Calculated properties

- CoCuAl2 (space group Cmme): DFT (PBEsol) elastic Debye temperature 565.4 K
- RbSnH (space group #40): DFT (PBEsol) elastic Debye temperature 153.1 K
- NaGeP (space group P3m1): DFT (PBEsol) elastic Debye temperature 337.2 K
- Ca$_2$HfTiSb$_4$ (space group #10): DFT (PBEsol) elastic Debye temperature 244.0 K
- BaMg$_3$O$_4$ (space group #221): MACE-MPA-0 (machine-learned potential) elastic Debye temperature 496.6 K
- Mg2LiAlSe4 (space group Cm): DFT (PBEsol) elastic Debye temperature 241.2 K
- GeAl$_2$O$_4$ (space group #40): MACE-MPA-0 (machine-learned potential) elastic Debye temperature 438.7 K
- CsTaOBrF$_3$ (space group #1): rVV10 elastic Debye temperature 155.7 K
- WRuAl$_2$ (space group #139): DFT (PBEsol) elastic Debye temperature 347.0 K